First-principles data

Calculations on interstitial C in cubic Y2O3 in Ia-3 (in the lowest form on its migration path) with DD-r2SCAN (remark: a rival form or path lies close; not checked against measurements) yield a relaxation volume of the defect with charge -2, electron chemical potential at the VBM of 12.1 Å^3 and a relaxation volume for q = -2, EF at the CBM of 2.7 Å^3.

Calculations on an added Cl atom (bonded to 1 Si at 2.14 Å and 1 Hf at 2.73 Å with an angle of 113°; 1.0 Å into the amorphous HfO2 from the interface) at a Si dangling bond (backed by three Si) with added Cl (charge 0; at the interface) in a stack of HfO2-on-silicon system with (001) substrate orientation with r2SCAN ΔSCF on HSE06 geometries (remark: atoms' shifts narrowly missed their lab check; one small model of the interface) yield a Cl 2p3/2 BE (vs. Si VBM, calibrated to one measured peak) of 199.36 eV.

Calculations on the reaction SiHOC(CF3)(CHC(CF3)(O))* → SiOC(CF3)(CHC(CF3)(O))* + H* on Rh(100) with r2SCAN+rVV10//rev-vdW-DF2 (remark: the same calculation in rev-vdW-DF2 missed its lab check; further bonds break past the saddle) yield an activation barrier relative to the adsorbed reactant of 0.63 eV.

Calculations on the Co(Ge) defect in diamond-cubic Ge (at the measured lattice, charge -1, spin 1, about C3v symmetry, nucleus: Ge with 4 Ge at 2.44 to 2.46 Å, 3.98 Å from the atom with the most spin, mean of 6 alike) with PBEsol on HSE06 geometries (remark: a mean over unlike nuclei or directions; sensitive to the k-mesh) yield a site spin magnetisation (Voronoi-cell integration) of 0.024 electrons.

With DD-PBE0 + transition-state theory with r2SCAN prefactors, we obtain for hydrogen interstitial defect in amorphous In-Ga-Mg oxide of metal composition In:Ga:Mg = 1:1:1 (154-atom supercell, sample 2) (remark: a learned potential made the glass; the activation energy is too high, to judge by measurements on In-Ga-Zn oxides) a log10 diffusion coefficient (cm²/s) of the defect with charge +1 at T = 100 °C of -15.3, a log10 diffusion coefficient (cm²/s) of the defect with charge +1 at T = 200 °C of -12.5, a log10 diffusion coefficient (cm²/s) of the defect with charge +1 at T = 300 °C of -10.8 and a log10 diffusion coefficient (cm²/s) of the defect with charge +1 at T = 400 °C of -9.6.

Calculations on a Si dangling bond (backed by three C) near the interface of SiO2 on the polar faces of 4H-SiC (model 3) (0.6 Å into the 4H-SiC from interface 1, the Si face, (0001), of 4H-SiC against SiO2, total charge 0, reaction: Si• + NH3 → Si-NH2 + H) with LC-ωPBE (remark: one path at one site in one model; the dangling bond's spin starts on another atom; the bonds that change differ from those named; the released atom ends up bonded, not free; not checked against measurements) yield an energy of the initial state with respect to the neutral dangling bond plus free NH3 of -0.83 eV, an energy of the transition state with respect to the neutral dangling bond plus free NH3 of -0.03 eV and an EFS relative to neutral DB + NH3(g) of -2.13 eV.

Calculations on an O atom (bonded to 2 In and 1 Ga; 2.99 Å from the defect) at an O vacancy holding one H (charge +1; as H on metal; the missing O was bonded to 2 In and 1 Ga; nearest metals Ga at 1.9 Å, In at 2.1 Å, In at 2.2 Å, In at 3.4 Å and In at 3.6 Å) in a-InGaO (In:Ga = 2:1) with r²SCAN (remark: not checked against measurements; a learned potential made the glass; without the cell's charged background, about 0.2 eV higher per unit of positive charge; with the core hole its sign may differ) yield an initial-state O 1s binding energy relative to the average for oxygen in the defect-free film of -0.07 eV and a defect-induced initial-state shift in the O 1s binding energy of the same atom of 0.19 eV.

With RPA@PBEsol//r2SCAN+rVV10, we obtain for the reaction HF(g) → HF(surface, split or whole) on α-quartz SiO2(10-10) with 7.6 vicinal silanols per nm², after adsorbing 0.8 HF per nm² (1.31 nm² surface cell) (remark: not checked against measurements) a mean ΔE_rxn from zero up to this coverage of -0.71 eV.

With HSE06, we obtain for the Cd(Si) defect in C1 N4 Si2 in #41 (Δμi = 0 for all elements, relative to the elemental phases) (remark: not checked against measurements) a midgap formation energy of 5.27 eV, a ground-state defect charge for EF − EV = Eg/2 of -2 e, an E_form at the VBM (q = +2) of 6.01 eV, an E_form at the VBM (q = -1) of 9.38 eV, an E_form at the VBM (q = -2) of 11.05 eV and an E_form at the VBM (q = -4) of 21.27 eV.

Calculations on an O atom (bonded to 3 In and 1 Zn at 2.09 to 2.16 Å) in amorphous In-Zn oxide (In:Zn = 5:1) (defect-free, quenched sample 4) with r2SCAN with semicore states (remark: such values missed their lab check; a learned potential made the glass) yield a ¹⁷O quadrupolar coupling constant C_Q of -3.02 MHz.

Calculations on SiH3SiH2SiH2 on NiSi(111) with mixed Ni/Si termination and an iPr-amd precoverage of 1.3 per nm² (1.54 nm² cell, iPr-amd: N,N'-diisopropylacetamidinate) with rev-vdW-DF2 yield a Bader net charge Q_ads of -0.15 e, a work-function difference between the surface with and without the adsorbate of 0.08 eV and a highest harmonic vibrational frequency of the adsorbate of 2166 cm^-1.

With HSE06, we obtain for vanadium (V, which isn't a vacancy) on In's site in bixbyite In2O3 in Ia-3 (charge +1, spin 1/2, on the In site with 6 O at a mean 2.19 Å, about C2 symmetry, nucleus: In with 6 O at 2.11 to 2.38 Å, 3.39 Å from the atom with the most spin, mean of 2 alike) (remark: the isotropic part lacks core polarization) a Fermi contact hyperfine parameter a of ¹¹⁵In of 23.5 MHz and a ¹¹⁵In anisotropic HF coupling A_aniso (A∥ = A_iso + 2A_aniso) of 0.54 MHz.

With harmonic transition-state theory on r2SCAN+rVV10//rev-vdW-DF2, we obtain for the reaction Ni(CH2CHCH2)(Cp)* → Ni(Cp)* + CH2CHCH2* on Al/Ni-terminated NiAl(110) precovered with 12.8 Al per nm² (surface cell area 0.94 nm²) (remark: the same calculation in rev-vdW-DF2 missed its lab check on clean surfaces' barriers; the barrier may be far too high, as the path may not begin at the reactant's lowest pose; the surface itself rearranges; may be too fast, as any rise to the separated fragments isn't counted) a log10 of the reactive sticking probability at 300 °C of -2.8.

Calculations on O-vacancy defect near the interface of an amorphous Al2O3 film on amorphous SiO2 (2.1 Å into the amorphous Al2O3 from interface 1, total charge 0, reaction: the O vacancy + H2 → 2 H on its cations) with r2SCAN+rVV10 (remark: one path at one site in one model; not checked against measurements) yield a reaction energy, ΔE of -1.76 eV.

With LDA on r2SCAN+rVV10 geometries, we obtain for a free-standing (001) slab of polar orthorhombic (Pca21) Hf0.5Zr0.5O2 with 6 cation layers (polarization parallel to c, Hf and Zr on alternate planes, 1×2 cell, 2 × (OH⁻ added at the polarization's positive face, H⁺ added at its negative face), 2 Ga substituting Hf and 1 O vacancy per 53 Å² cell, dopants in the middle layers of the film) (remark: not checked against measurements; the doped film is only metastable; includes a lasting rearrangement of the host; includes a rearrangement of a face; sensitive to the arrangement of H; its sign can depend on which middle layer the dopants took) a change in E_vac(positive polar face) − E_vac(negative polar face) due to doping of -1.04 eV.

Calculations on an O atom (bonded to 4 Zn; 3.14 Å from the defect) at interstitial H (charge +1; as a hydroxyl; nearest metals Zn at 2.3 Å, Zn at 2.3 Å, Zn at 2.6 Å, Zn at 2.6 Å and Zn at 2.7 Å) in amorphous In-Zn oxide (In:Zn = 1:5) with r²SCAN (remark: such values missed their lab check; a learned potential made the glass) yield a ¹⁷O quadrupolar coupling constant C_Q of 3.16 MHz and an asymmetry ηQ of the quadrupole coupling tensor of 0.61.